DFT results

SCAN+rVV10 gives tetragonal CTe2 (carbon ditelluride) (#136) a volume per atom of 35.5 A^3/atom. DFT (PBEsol) gives BaAgNiAl5 (C2/m) a volume per atom of 19.1 A^3/atom. DFT-LDA predicts that hexagonal Ti2Sn (#194) has an E_f of -0.41 eV/atom. HISS gives tetragonal Sc3Rh2Pt (#123) ((001) in-plane biaxial strain of -3%, no out-of-plane cell relaxation) a theoretical band gap Eg of 0.00 eV. DFT (PBEsol) gives Pt5InGe (P4/mmm) (+1.5% biaxial strain in the (001) plane) an electronic DOS in a window of about ±0.2 eV centered on the Fermi energy of 0.548 states/eV per atom, an energy difference ΔE with respect to the unstrained lattice of 6.034 meV atom⁻¹ and a mean in-plane stress (negative in compression) of 3.838 GPa. SevenNet-0+D3(BJ) (machine-learned potential) gives monoclinic AgAlSe2O8 (#12) (pressurized to 6 GPa) a volume per atom of 11.7 A^3/atom. MACE-MPA-0 (machine-learned potential) predicts that tetragonal La2YO2 (#139) has an E_f of -2.20 eV/atom. PET-OMat-S (machine-learned potential) gives Ni3Cu7 (C2/m) an E_f of 0.01 eV/atom. HSE06 hybrid DFT gives trigonal Mg2Be4Se3Te3 (#156) (fixed Cd2Be4Se3Te3 cell) a nearest-neighbor distance averaged over all atoms of 2.397 Å and a mean bond length between the Mg site and its 4 nearest neighbours of 2.631 Å. r2SCAN+D4 predicts that hexagonal SiO2 (silica) (#182) (under uniaxial strain of -1.6% in the [0001] direction) has a harmonic average of the effective mass of holes over crystal directions of 1.652 m0, an energy difference ΔE with respect to the unstrained lattice of 3.027 meV atom⁻¹ and a σ (uniaxial, tension positive) of -3.713 GPa. TASK gives hawleyite (cadmium sulfide) a theoretical Eg^dir of 2.604 eV. Experiment gives it a band gap of 2.42 eV (sphalerite, 298 K). MACE-MPA-0 (machine-learned potential) predicts that trigonal Mo3CoNi2Si3 (#156) has a volume per atom of 14.4 A^3/atom. r2SCAN+D3(BJ) gives monoclinic C4H10F4GeS2 (#14) (pressurized to 6 GPa) a d_max from C to its first coordination shell of 1.087 Å and a relative volume change of -16.59 %. r2SCAN+rVV10 predicts that tetragonal NiPdAuZn3 (#139) (biaxially strained by +1.5% in the (110) plane) has a volume per atom of 13.7 A^3/atom. mBEEF predicts that V2Se3 (R-3c) has a volume per atom of 18.4 A^3/atom. DFT (PBEsol) gives tetragonal FeNi5Al2 (#139) (remark: without LO-TO splitting) a highest phonon wavenumber at q = 0 (without LO–TO splitting) of 380 1/cm.